{"compound": "α-cristobalite SiO₂(101) with 4.9 Q³ silanols/nm²", "system": "C atom (in C2H8HfInO3; bonded to 3 H and In; one of 2 alike) of the adsorbed product of the step Hf-O-H* + InMe3 → Hf-O-InMe2* + CH4 (earlier: HfCl4 binds at O-H and loses Cl as HCl, then H2O replaces the grafted group's Cl with OH, releasing HCl (three times)), θ = 0.61 nm⁻²", "method": "r²SCAN ΔSCF on r²SCAN+rVV10 geometries", "remark": "not checked against measurements; the product may have lower forms", "C 1s XPS chemical shift vs. gas-phase In(CH3)3 (C bonded to 3 H and In) [eV]": 0.05, "initial-state part of the C 1s shift (relative to C bonded to 3 H and In in gaseous InMe3) [eV]": 0.73, "final-state (screening) part of the C 1s shift (relative to C bonded to 3 H and In in gaseous InMe3) [eV]": -0.68}
{"compound": "hydroxylated (1̄11) surface of monoclinic HfO₂ with 2.3 terminal and 2.3 bridging OH groups per nm²", "system": "C atom (bonded to H, O and C) of intact adsorbed benzaldehyde, θ = 0.76 nm⁻²", "method": "PBEsol ΔSCF on r²SCAN+rVV10 geometries", "remark": "not checked against measurements; less sure, as electrons probably drifted into a level that the hole pulls down", "core-level C 1s binding-energy shift (relative to C bonded to H, O and C in gaseous benzaldehyde) [eV]": -0.12}
{"compound": "pristine Ru(0001)", "system": "C atom (in CO; bonded to O, and to Ru of the surface) of reacted CoCp(CO)2 (split into C6H5CoO (on Ru) and CO (on Ru)), θ = 0.99 nm⁻²", "method": "PBEsol ΔSCF on r²SCAN+rVV10 geometries", "remark": "not checked against measurements; other products may be lower", "vacuum-referenced C 1s binding-energy shift ΔEb (adsorbate-free work function φ added) from C attached to O and Co in gaseous (η⁵-C₅H₅)Co(CO)₂ [eV]": -2.01}
{"compound": "diamond cubic silicon", "space_group": "Fd3̄m, #227", "system": "carbon–nitrogen defect pair (Cᵢ–Nᵢ), charge -1, atom: C with 3 Si at 1.77 to 1.80 Å, part of the defect", "method": "HSE06 ΔSCF on r²SCAN geometries", "remark": "such values missed their lab check; one k-point can split like atoms by about 0.3 eV", "C 1s core-level shift with respect to C_Si in the 0 charge state [eV]": -3.46}
{"compound": "hydroxylated α-Al₂O₃(0001) slab carrying 15.3 bridging OH groups per square nanometer of surface", "system": "C atom (in CH3O3S; bonded to 3 H and S) of the adsorbed product of the step OH* + MeSO3H → O3SMe* + H2O, θ = 0.73 nm⁻²", "method": "PBEsol ΔSCF on r²SCAN+rVV10 geometries", "remark": "not checked against measurements; the product may have lower forms", "C 1s core-level shift relative to C bonded to 3 H and S in gas-phase MeSO3H [eV]": -2.34}